Computed values

crystal  method  interfacial distance [Å]
Cu3Au(111) on BiOCl(001) (matlockite structure)  r²SCAN+rVV10  2.69
Pd(001)–Al₂O₃(011̄2) (corundum structure) interface  r²SCAN+rVV10  2.05
Ru(0001)–TaSi₂(112̄1) (C40 structure) interface  r²SCAN+rVV10  1.79
Pt₃Sn(111)–GaN(112̄0) (wurtzite structure) interface  r²SCAN+rVV10  2.17
Pt₃Sn(111)–TaN-terminated TaN(112̄1) (ε-TaN structure) interface  r²SCAN+rVV10  2.21
Fe(110)–Si₂N₂O(010) (sinoite structure) interface  r²SCAN+rVV10  1.68
Cu(111)–TiSi₂(010) (C49 structure) interface  r²SCAN+rVV10  1.88
Pd(001)–LaPO₄(010) (monazite structure) interface  r²SCAN+rVV10  1.81
CuZn(110)–TiO2-terminated SrTiO₃(001) (cubic perovskite structure) interface  r²SCAN+rVV10  2.49
La(111)–SiC(110) (zinc blende structure) interface  r²SCAN+rVV10  2.14
Fe(110)–ZnF₂(110) (rutile structure) interface  r²SCAN+rVV10  1.86
In(101) on SrO(001) (rock salt structure)  r²SCAN+rVV10  2.90